Simulation summary

* amorphous oxide of In and Ga in the atomic ratio 1:5, Ga atom (bonded to 4 O at 1.83 to 1.95 Å), quenched, defect-free, sample ID 3: r2SCAN with semicore states (remark: such values missed their lab check; a learned potential made the glass; the sign means little, as η is near 1) quadrupole coupling C_Q of ⁷¹Ga 28.4 MHz
* clean In0.5Ga0.5As(110) slab, etch step (*As)2(*AsBr)InBr → the surface without it + InBr(g) (InBr leaving; once the site has reacted with 1 Br2), 1.46 nm² supercell: HSE06-D3(BJ)//r2SCAN+rVV10 (remark: not checked against measurements; it's only for a move to another site; the alloy is an ordered stand-in; the saddle may be that of another motion) activation barrier 2.38 eV, reverse barrier (from the adsorbed products) 0.76 eV, overall barrier (largest rise from any state to a later one, desorption included) 3.01 eV
* indium phosphide (InP) in F-43m, no. 216, Li interstitial at the In-core 30° Shockley partial dislocation, Burgers vector 1/6⟨112⟩, line along ⟨110⟩, glide plane (111), core structure: glide set, with its core atoms paired along the line, one defect per 16.7 Å of line: DFT (r2SCAN) distance from Li to its nearest atom (at the core, charge +1) 2.59 Å, Löwdin charge of Li (at the core, charge +1) 0.77 e, distance of its best site from the core's centre (charge +1) 2.1 Å, excess Voronoi volume of its best site in the clean core (charge +1) 2.1 %
* diamond cubic Si in Fd-3m, Al on Si's site next to interstitial C, net spin 0 μB at charge +1 and 1 μB at charge 0, in a metastable form at charge +1: hybrid DFT (HSE06) (remark: the same atoms are lower as another defect; one charge would lose its carrier to a band; such barriers missed their lab check, and real ones can be far lower) classical capture barrier from the configuration-coordinate curves (hole capture at charge 0) 0.08 eV, Marcus capture barrier (hole capture at charge 0) 0.08 eV
* β-Si3N4 in P6_3/m, no. 176, H atom occupying a N lattice site (H_N), H_N on the 2c site (3-fold axis), q = -2, relaxed to H_i beside V_N, phonon–carrier scattering neglected, 1e20 cm^-3, directional average: PBEsol (partly with r2SCAN force constants) + T-matrix and Boltzmann transport (remark: the same calculation in r2SCAN missed its lab check on dopants that give free carriers; the defect's scattering is probably a little low; this method makes the pure crystal's conductivity far too high; a defect's relative effect may be much too large; rough, as an atom is too loosely held to be harmonic) reduction of the lattice thermal conductivity at 300 K 52 %
* amorphous oxide with a metal composition of In:Ga:Zn = 2:1:2, Zn atom (bonded to 5 O; 3.54 Å from the defect) at an O vacancy (charge +2; the missing O was bonded to 2 In, 1 Ga and 1 Zn; nearest metals Ga at 1.6 Å, Zn at 1.9 Å, In at 2.5 Å, In at 2.7 Å and In at 3.3 Å): LAK on r2SCAN geometries (remark: such values missed their lab check; a learned potential made the glass; includes a lasting rearrangement of the glass) quadrupole coupling C_Q of ⁶⁷Zn -8.7 MHz
* tantalum-doped R3m InGaZnO4 with a dopant concentration of 1.4×10²¹ cm⁻³ (11.1% of the gallium sites), crystalline, Ga and Zn in distinct layers, ordered neutral dopants, lattice constants fixed at pristine r2SCAN values, dopant site symmetry m, SOC neglected: TASK on r2SCAN geometries (remark: not checked against measurements; another form is close in energy, and other methods may prefer it) shift of the valence band edge on doping (aligned at the host's cores) -0.119 eV, spectral weight kept by the valence band edge 92 %, share of the valence band edge on Ta 0.2 %, shift of the conduction band edge on doping (aligned at the host's cores) -0.096 eV, spectral weight kept by the conduction band edge 98 %, share of the conduction band edge on Ta 1.2 %
* V_Ga near the interface of pseudomorphic Al0.5Ga0.5N on GaN(0001), 6.2-Å depth in GaN relative to interface 1, (0001) (Ga-polar) GaN face adjoining Al0.5Ga0.5N, bonded to 4 N atoms: DFT (r2SCAN) (remark: one site in one model; one charge is only metastable; the defect moves or rebonds away from this site; the same calculation in HSE06 missed its lab check) transition level above valence band of GaN (+4/+3) -0.42 eV
* Ru-Ti compound RuTi in Pm-3m, no. 221, vacancy-assisted Os migration, substitutional on the Ru site, paired with V_Ru: optB86b-vdW on r2SCAN geometries (remark: not checked against measurements; activation energies built on it missed their lab check) migration barrier (in all three dimensions) 4.92 eV, top of the highest hop in which the guest moves (above the lowest guest-vacancy pair) 4.92 eV
* Si2N2O in Cmc21, Cu on Si's site, net spin 2 μB at charge -1 and 1 μB at charge -2: HISS (remark: this method missed its lab check) transition level above valence band (-1/-2) 2.82 eV, transition level below conduction band (-1/-2) 4.61 eV
* amorphous oxide with a metal composition of In:Ga:Zn = 1:3:6, O atom (bonded to 1 In, 1 Ga and 1 Zn; 1.71 Å from the defect) at an O vacancy holding two H (charge +2; as one H on metal and a hydroxyl; the missing O was bonded to 4 Zn; nearest metals Zn at 1.8 Å, Zn at 2.1 Å, Zn at 2.7 Å, Zn at 2.9 Å and Ga at 3.5 Å): LAK on r2SCAN geometries (remark: such values missed their lab check; a learned potential made the glass) quadrupole coupling C_Q of ¹⁷O 3.06 MHz
* amorphous oxide with a metal composition of In:Ga:Zn = 2:1:1, In atom (neighbours O at 2.08, 2.10, 2.18, 2.25, 2.30 and 2.55 Å; nearest metal Ga at 3.11 Å; 2.35 Å from the defect) at an O vacancy with one H 2.4 Å away (charge 0; as H on metal; the missing O was bonded to 1 In and 2 Ga; the metals nearest to the vacant site are In at 1.8 Å, In at 2.4 Å, Ga at 2.6 Å, Zn at 3.0 Å and Ga at 3.5 Å): HSE06 on r2SCAN geometries (remark: not checked against measurements; a learned potential made the glass; this method's Ga and In couplings were 30 to 70% too small in two measured radicals; the isotropic part lacks core polarization; this form is never the stable one in HSE06) isotropic ¹¹⁵In hyperfine coupling 5.8 MHz, principal ¹¹⁵In hyperfine value (smallest in size) -1.8 MHz, principal ¹¹⁵In hyperfine value (middle in size) -4.5 MHz, principal ¹¹⁵In hyperfine value (largest in size) 23.7 MHz
* amorphous In-Zn oxide (In:Zn = 1:5), O atom (bonded to 1 In and 2 Zn; to 1 In and 3 Zn without the defect; 1.69 Å from the defect) at interstitial H (charge -1; as a hydroxyl; nearest metals Zn at 2.4 Å, Zn at 2.4 Å, In at 2.6 Å, Zn at 2.7 Å and In at 2.9 Å): DFT (r2SCAN) (remark: not checked against measurements; a learned potential made the glass; it may ionize in a larger cell; metals trap two of the electrons, and in HSE06 such forms are almost never as stable as charge +1; without the cell's charged background, about 0.2 eV higher per unit of positive charge; with the core hole its sign may differ) initial-state O 1s binding-energy shift (relative to its element's mean in the defect-free film) -0.29 eV, initial-state O 1s binding-energy shift (relative to the same atom without the defect) -0.58 eV
* the reaction SiI3OCH3* → SiI2OCH3* + I* on Si-terminated NbSi2(10-12) precovered with 11.7 O per nm², 1.53 nm² cell: harmonic transition-state theory on RPBE//rev-vdW-DF2 (remark: the surface itself rearranges; the layer rearranges into a lower form than its reference; the layer rearranges into a higher form than its reference, and a lower one may exist; the layer has a lower arrangement that the search missed; may include a further rebuilding of the surface) log10 of the backward rate constant in s⁻¹ (300 °C, per site at unit coverages) -1.5
* tantalum nitride (TaN) in P-62m, no. 189, vacancy-assisted Na migration, substitutional on the Ta site, paired with V_Ta: DFT (r2SCAN) Bader charge of Na (in the lowest state) 0.82 e, magnetic moment of Na (in the lowest state) 0 μB, relaxation volume (in the lowest state) -2.2 Å³, shortest Na-N distance (in the lowest state) 2.24 Å, shortest Na-Ta distance (in the lowest state) 2.87 Å
* α-cristobalite SiO2(101) with 4.9 single silanols per nm², band of the Si-O stretch of OH bonded to Si (mixed with the motion of the slab's own bonds; the lower in wavenumber of 2 such; 2 modes per cell) at the reacting site after the step O-H* + SiMe3(NEt2) → O-SiMe2(NEt2)* + CH4, 1.6 nm² cell: rev-vdW-DF2 (remark: not checked against measurements; the product may have lower forms) infrared intensity (per cell, field normal to the surface) 83 km/mol
* Σ3 (112)[1-10] symmetric tilt grain-boundary diffusion of interstitial C in CsCl-type RhAl: DFT (r2SCAN) (remark: not checked against measurements) segregation energy from the same defect in bulk RhAl (negative if bound) -2.05 eV
* Be and Si co-doped wurtzite AlN (4.17% and 4.17% of cation sites, respectively), zero stress, single Al44Be2Si2N48 SQS, lowest-energy unconstrained switching path found, 48 f.u. reversed: DFT (r2SCAN) (remark: not checked against measurements) switching barrier 85.0 meV per formula unit
* InGaZnO4 in P2/m, W on In's site next to a vacancy of Zn, Ga and Zn ordered in rows, charge 0, spin 1/2, on the In site with 6 O at a mean 2.19 Å, about C1 symmetry, nucleus: In with 6 O at 2.14 to 2.24 Å, 3.34 Å from the atom with the most spin: r2SCAN on HSE06 geometries (remark: sensitive to the k-mesh) quadrupole coupling eQVzz/h of ¹¹⁵In 187 MHz, net spin on the atom (in its Voronoi cell) 0.012 electrons
* Ca and Si co-doped wurtzite GaN (8.33% and 8.33% of cation sites, respectively), (0001) thin film under 0% biaxial strain, one quasirandom Ga40Ca4Si4N48 supercell: r2SCAN+rVV10 (remark: not checked against measurements) longitudinal sound speed along c at open circuit 7.91 km/s
* reaction AlHI2* → AlI2* + H* on Al-terminated D023-ZrAl3(110): r2SCAN+rVV10//rev-vdW-DF2 (remark: this method puts whole depositions too far uphill) reaction energy (each species adsorbed separately) 0.19 eV
* interstitial oxygen close to the interface between Al2O3 and GaN(0001), 3.8 Å into the amorphous Al2O3 from interface 1, the Ga face, (0001), of GaN against Al2O3, bonded to 2 Al + 1 O at charge 0, bonded to 3 Al at charge -2, Fermi level at the VBM of GaN, against O2 molecules: hybrid DFT (HSE06) (remark: one site in one model; not checked against measurements) formation energy (charge 0) 0.64 eV, formation energy (charge -1) 1.99 eV, formation energy (charge -2) 2.69 eV
* clean Ru(0001) surface, band of the C-H stretch of CH3 bonded to N (the highest in wavenumber of 3 such; 2 modes per cell) at the reacting site after the step SiMe3* → SiMe2* + Me* (earlier: SiMe3(NMe2) dissociates at its bond to NMe2), 1.0 nm² surface cell: r2SCAN+rVV10 (remark: such values missed their lab check in r2SCAN+rVV10; the product may have lower forms) harmonic wavenumber of the band's lowest mode 2962 cm-1, harmonic wavenumber of the band's highest mode 2980 cm-1
* zinc-blende GaP, Ti atom occupying a Ga lattice site (Ti_Ga), charge 0, spin 1/2, about D2 symmetry, nucleus: Ga with 4 P at 2.35 to 2.36 Å, 3.89 Å from the atom with the most spin, mean of 4 alike: hybrid DFT (HSE06) (remark: the isotropic part lacks core polarization) isotropic ⁶⁹Ga hyperfine coupling a 65.1 MHz, axial ⁶⁹Ga hyperfine coupling b (A∥ = a + 2b) 2.65 MHz
* amorphous oxide with a metal composition of In:Ga:Zn = 10:1:1, O atom (bonded to 4 In at 2.11 to 2.27 Å) (the higher in coupling of 2 such), quenched, defect-free, sample ID 5: r2SCAN with semicore states (remark: such values missed their lab check; a learned potential made the glass; the sign means little, as η is near 1) quadrupole coupling C_Q of ¹⁷O 3.06 MHz
* the aqueous cleavage of the Si-N bond of Si(NH2)2F-N(SiH3)2 (a cluster model of silicon nitride) by H3PO4 with H3O⁺, 3 further explicit waters, etchant at 1 mol/L, its parts already together, associative path: ωB97M-V/SMD//B3LYP-D4 (remark: this method missed its lab check) electronic energy of the fourth intermediate relative to the separated reactants (adduct) -170.5 kJ/mol, electronic energy of the fifth transition state relative to the separated reactants (2 H transfers) -150.1 kJ/mol, electronic energy of the fifth intermediate relative to the separated reactants (adduct) -197.8 kJ/mol, electronic energy of the sixth transition state relative to the separated reactants (Si-N breaks) -168.7 kJ/mol, electronic energy of the product complex relative to the separated reactants -189.2 kJ/mol
* amorphous oxide with a metal composition of In:Ga:Zn = 3:2:1, In atom (bonded to 5 O at 2.08 to 2.24 Å), quenched, defect-free, sample ID 6: LAK on r2SCAN geometries (remark: such values missed their lab check, which had only other elements; a learned potential made the glass) quadrupole coupling C_Q of ¹¹⁵In -104 MHz
* bare (010) face of beta-phase Ga2O3, reaction Ga(dmae)3* + 3 H* (on O) → Ga vacancy holding 3 H + Ga(dmae)3(g) (dmae = 2-dimethylaminoethoxide) at a top Ga atom (originally bonded to 3 O), 1.37 nm² supercell: RPBE//r2SCAN+rVV10 (remark: not checked against measurements; a state may be metastable; crowded by its periodic images; the surface is metastable, as it has a lower form) desorption energy of the etch product 0.06 eV
* amorphous oxide of Ga and Zn in the atomic ratio 5:1, Ga atom (neighbours O at 1.84, 1.89 and 1.90 Å; H at 1.53 Å; nearest metal Zn at 2.83 Å; 1.53 Å from the defect) at an O vacancy holding one H (charge +1; as H on metal; the missing O was bonded to 3 Ga; nearest metals Ga at 1.7 Å, Ga at 2.7 Å, Ga at 2.8 Å, Ga at 3.1 Å and Ga at 3.4 Å): DFT (r2SCAN) (remark: such values missed their lab check; a learned potential made the glass) quadrupole coupling C_Q of ⁷¹Ga -29.7 MHz, field-gradient asymmetry η 0.47
* lead zirconium titanium oxide (Pb2ZrTiO6) in R3m, no. 160, Rh atom occupying a Zr lattice site (Rh_Zr): G0W0@r2SCAN + r2SCAN relaxation energies (remark: less sure for a partly filled d or f shell; a charge may not be stable; the host's gap is unsure; not converged with the cell's size; not checked against measurements) transition level above valence band (0/-1) 1.26 eV
* reaction SiH3CH3* → CH3* + SiH3* on Ru/Si-terminated CsCl-type RuSi(110) precovered with 7.2 Cl per nm², supercell area of 0.97 nm²: r2SCAN+rVV10//rev-vdW-DF2 (remark: not checked against measurements; the layer rearranges into a higher form than its reference, and a lower one may exist; the surface itself rearranges) reaction energy (each species adsorbed separately) 0.62 eV
* excess Sb atom in non-crystalline TaC, relaxed from the largest voids, site-averaged: RPBE on r2SCAN geometries (remark: the same calculation in r2SCAN missed its lab check; a learned potential made the glass; the glass settled further at some sites; some hops end in hardly any well; single hops understate the barrier to diffusion) barrier of the easiest single hop 2.24 eV, solution energy at the easiest hop's saddle (against bulk Sb) 4.00 eV